Calculated properties

Crystal & Functional & Remark & Reaction energy relative to isolated adsorbed species, without coadsorbate interactions [eV] \\
\hline
bond scission in adsorbed CH$_{2}$CHC yielding CHCHC* + H* on the Si/Ti-terminated (131) plane of the C54 polymorph of TiSi$_{2}$ (Miller indices for a < b < c) & optB88-vdW//rev-vdW-DF2 & not checked against measurements & 0.28 \\
the reaction SiI2* → SiI* + I* on Co/Si-terminated CoSi(100) & RPBE//rev-vdW-DF2 & not checked against measurements & -0.04 \\